[ab initio molecular dynamics (r2SCAN, at a learned potential's melting point)] Y2Ru (I4/mcm, No. 140): volume of the crystal at the calculated melting point, by ab initio dynamics = 25.34 Å³ per atom
[ab initio molecular dynamics (r2SCAN, at a learned potential's melting point)] Ru2VIn (Fm-3m), temperature: melting, phases: both: volume of the crystal at the calculated melting point, by ab initio dynamics = 15.40 Å³ per atom
[ab initio molecular dynamics (r2SCAN, at a learned potential's melting point)] Sc2RhSn6 (Cmmm, No. 65): volume of the crystal at the calculated melting point, by ab initio dynamics = 23.79 Å³ per atom